Computed values

Compound, Case, Method, Remark, Result
an isolated pair of neutral Sn and Os atoms, "lowest electronic state found, relative to the separate atoms", scalar-relativistic LDA, not checked against measurements, interatomic potential energy U(r) at r = 0.9 Å 458.3 eV; interatomic potential energy U(r) at r = 1 Å 288.0 eV
an isolated pair of neutral Kr and Mo atoms, "lowest electronic state found, relative to the separate atoms", scalar-relativistic Hartree-Fock, not checked against measurements, interatomic potential energy U(r) at r = 0.3 Å 9446.7 eV; interatomic potential energy U(r) at r = 0.35 Å 6300.7 eV; interatomic potential energy U(r) at r = 0.4 Å 4420.8 eV; interatomic potential energy U(r) at r = 0.45 Å 3225.9 eV; interatomic potential energy U(r) at r = 0.5 Å 2304.1 eV; interatomic potential energy U(r) at r = 0.6 Å 1249.2 eV
"Cr–Se pair (neutral atoms, isolated)", "pair energy minus the sum of the isolated-atom energies, lowest state found", scalar-relativistic PBE0, not checked against measurements, interatomic potential energy U(r) at r = 1.2 Å 44.01 eV; interatomic potential energy U(r) at r = 1.3 Å 27.73 eV; interatomic potential energy U(r) at r = 1.4 Å 16.87 eV; interatomic potential energy U(r) at r = 1.5 Å 9.823 eV; interatomic potential energy U(r) at r = 1.6 Å 5.064 eV; interatomic potential energy U(r) at r = 1.8 Å -0.130 eV
an isolated pair of neutral B and Ni atoms, "lowest electronic state found, relative to the separate atoms", scalar-relativistic PBE0, not checked against measurements, interatomic potential energy U(r) at r = 0.8 Å 46.68 eV; interatomic potential energy U(r) at r = 0.9 Å 25.41 eV; interatomic potential energy U(r) at r = 1 Å 13.52 eV; interatomic potential energy U(r) at r = 1.1 Å 6.536 eV; interatomic potential energy U(r) at r = 1.2 Å 2.296 eV; interatomic potential energy U(r) at r = 1.3 Å -0.277 eV
"Ni–Zn pair (neutral atoms, isolated)", "pair energy minus the sum of the isolated-atom energies, lowest state found", scalar-relativistic LDA, not checked against measurements, interatomic potential energy U(r) at r = 0.25 Å 8772.3 eV; interatomic potential energy U(r) at r = 0.3 Å 5691.6 eV; interatomic potential energy U(r) at r = 0.35 Å 3897.2 eV; interatomic potential energy U(r) at r = 0.4 Å 2622.1 eV; interatomic potential energy U(r) at r = 0.45 Å 1799.0 eV; interatomic potential energy U(r) at r = 0.5 Å 1270.0 eV
"Sr–Cd pair (neutral atoms, isolated)", "pair energy minus the sum of the isolated-atom energies, lowest state found", scalar-relativistic Hartree-Fock, not checked against measurements, interatomic potential energy U(r) at r = 3.5 Å 0.294 eV
an isolated pair of neutral K atoms, "lowest electronic state found, relative to the separate atoms", scalar-relativistic CCSD(T), not checked against measurements, interatomic potential energy U(r) at r = 1.1 Å 70.95 eV; interatomic potential energy U(r) at r = 1.2 Å 51.65 eV; interatomic potential energy U(r) at r = 1.3 Å 37.70 eV; interatomic potential energy U(r) at r = 1.4 Å 27.65 eV; interatomic potential energy U(r) at r = 1.5 Å 20.20 eV; interatomic potential energy U(r) at r = 1.6 Å 14.65 eV
an isolated pair of neutral Ca and Hf atoms, "lowest electronic state found, relative to the separate atoms", scalar-relativistic Hartree-Fock, not checked against measurements, interatomic potential energy U(r) at r = 0.3 Å 8240.6 eV; interatomic potential energy U(r) at r = 0.35 Å 5491.3 eV; interatomic potential energy U(r) at r = 0.4 Å 3770.0 eV; interatomic potential energy U(r) at r = 0.45 Å 2630.6 eV; interatomic potential energy U(r) at r = 0.5 Å 1877.8 eV; interatomic potential energy U(r) at r = 0.6 Å 1031.1 eV